First-principles data

| formula | case | theory | remark | result |
|---|---|---|---|---|
| a-SiO$_{2}$ with chemisorbed Ru(CO)$_{3}$(tmm·H) (OH: 4.1 nm⁻², bound through O, formed from Ru(tmm)(CO)$_{3}$ + O-H*) | reaction Ru(CO)3(tmm·H)* + H2 → Ru(CO)2(tmm·H)(H2)* + CO, supercell area 1.45 nm², p$_{gas}$ = 10 Pa | transition-state theory on HSE06-D3(BJ)//r2SCAN+rVV10 | not checked against measurements; a lower path may exist; one patch of a glass that a learned potential made; the ligand could probably leave far faster unaided; the slab has a lower form; with estimated vibrations | log10 of the net rate per site in s⁻¹, ignoring competing reactions (150 °C) -14.2; log10 of the net rate per site in s⁻¹, ignoring competing reactions (250 °C) -10.8; log10 of the net rate per site in s⁻¹, ignoring competing reactions (350 °C) -8.5; log10 of the net rate per site in s⁻¹, ignoring competing reactions (450 °C) -6.8 |
| non-crystalline Al$_{2}$O$_{3}$ with 7.2 surface OH groups per square nanometer | reaction O-H* + MoO2Cl2 → O-MoO2Cl* + HCl at a full inhibitor layer of hexamethyldisilazane (bound by SiMe3(NHSiMe3) + H* → SiC3H9* + SiC3H11N; 2.7 per nm²), supercell area 1.11 nm², p$_{gas}$ = 10 Pa | transition-state theory on optB88-vdW//r2SCAN+rVV10 | not checked against measurements; from a constrained structure, not a true saddle; one patch of a glass that a learned potential made; the products lie above the transition state; the slab has a lower form; with estimated vibrations | log10 of the net rate per site in s⁻¹, ignoring competing reactions (250 °C) -0.3; log10 of the net rate per site in s⁻¹, ignoring competing reactions (400 °C) -0.3; log10 of the net rate per site in s⁻¹, ignoring competing reactions (550 °C) -0.2 |
| Ru(0001) (clean surface) | reaction CoCp(CO)2 → Co(C5H5)(CO)* + CO* (CoCp(CO)2 = dicarbonyl(cyclopentadienyl)cobalt) at a full inhibitor layer of acetylacetone (enol) (bound by Hacac → C5H7O2* + ½ H2; 2.5 per nm²), less one molecule per cell,, supercell area 1.57 nm², p$_{gas}$ = 10 Pa | transition-state theory on r2SCAN+rVV10 | not checked against measurements; from a constrained structure, not a true saddle; with estimated vibrations | log10 of the net rate per site in s⁻¹, ignoring competing reactions (150 °C) 4.3; log10 of the net rate per site in s⁻¹, ignoring competing reactions (250 °C) 4.2; log10 of the net rate per site in s⁻¹, ignoring competing reactions (350 °C) 4.2 |
| amorphous Si$_{3}$N$_{4}$ surface with 4.3 NH$_{2}$ nm⁻² and 4.3 NH nm⁻² | reaction PhCOOH → C7H5O2* + H* (PhCOOH = benzoic acid), supercell area 1.16 nm², p$_{gas}$ = 10 Pa | transition-state theory on r2SCAN+rVV10 | this method missed its lab check on sticking probabilities; its edge-sharing tetrahedra may be unusually reactive; no saddle was found; one patch of a glass that a learned potential made; the product can fall back, so it assumes a further step that takes 1 s; the slab has a lower form | log10 of the net rate per site in s⁻¹, ignoring competing reactions (150 °C) 1.5; log10 of the net rate per site in s⁻¹, ignoring competing reactions (250 °C) -1.6; log10 of the net rate per site in s⁻¹, ignoring competing reactions (350 °C) -3.6; log10 of the net rate per site in s⁻¹, ignoring competing reactions (450 °C) -5.1 |
| Mo(110) (clean surface) | reaction MoO2Cl2 → MoO2Cl* + Cl* at a full inhibitor layer of hexafluoroacetylacetone (enol) (bound by Hhfac → C5HO2F6* + ½ H2; 2.6 per nm²), supercell area 1.54 nm², p$_{gas}$ = 10 Pa | transition-state theory on optB88-vdW//r2SCAN+rVV10 | not checked against measurements; from a constrained structure, not a true saddle; other bonds change too; the top may be a constrained point on the way into the layer; with estimated vibrations | log10 of the net rate per site in s⁻¹, ignoring competing reactions (250 °C) -18.8; log10 of the net rate per site in s⁻¹, ignoring competing reactions (400 °C) -14.8; log10 of the net rate per site in s⁻¹, ignoring competing reactions (550 °C) -12.2 |
| W(110) (clean surface) | reaction Mo(CO)6 → Mo(CO)5* + CO* at a full inhibitor layer of benzotriazole (bound by benzotriazole → C6H5N3*; 2.0 per nm²), less one molecule per cell,, supercell area 1.48 nm², p$_{gas}$ = 10 Pa | transition-state theory on rev-vdW-DF2//r2SCAN+rVV10 | not checked against measurements; an upper limit; other bonds change too; with estimated vibrations | log10 of the net rate per site in s⁻¹, ignoring competing reactions (150 °C) 4.2; log10 of the net rate per site in s⁻¹, ignoring competing reactions (250 °C) 4.2; log10 of the net rate per site in s⁻¹, ignoring competing reactions (350 °C) 4.1 |
| non-crystalline HfO$_{2}$ with 6.7 surface OH groups per square nanometer | reaction O-H* + Hf(NMe2)4 → O-Hf(NMe2)3* + HNMe2 (Hf(NMe2)4 = tetrakis(dimethylamido)hafnium) at a full inhibitor layer of chlorotrimethylsilane (bound by SiMe3Cl + H* → SiC3H9* + HCl; 2.5 per nm²), less one molecule per cell,, supercell area 1.19 nm², p$_{gas}$ = 10 Pa | transition-state theory on optB88-vdW//r2SCAN+rVV10 | not checked against measurements; from a constrained structure, not a true saddle; one patch of a glass that a learned potential made; with estimated vibrations | log10 of the net rate per site in s⁻¹, ignoring competing reactions (150 °C) 4.1; log10 of the net rate per site in s⁻¹, ignoring competing reactions (250 °C) 3.9; log10 of the net rate per site in s⁻¹, ignoring competing reactions (350 °C) 2.9 |